1. LiBaLuO3 (Cmcm), temperature: 400, grain: 100: Boltzmann equation in PET-MAD, on a structure that the potential relaxed and DFT didn't mean lattice thermal conductivity at 400 K by the Boltzmann equation in a learned potential 3.36 W/(m K), lattice thermal conductivity in its best direction at 400 K by the Boltzmann equation in a learned potential 4.65 W/(m K), lattice thermal conductivity in its worst direction at 400 K by the Boltzmann equation in a learned potential 1.98 W/(m K), ratio of the best direction's lattice thermal conductivity to the worst's at 400 K by the Boltzmann equation in a learned potential 2.35, mean lattice thermal conductivity with one isotope of each element at 400 K by the Boltzmann equation in a learned potential 3.39 W/(m K), mean width of the phonons, as a share of their frequency, at 400 K by the Boltzmann equation in a learned potential 3.8 %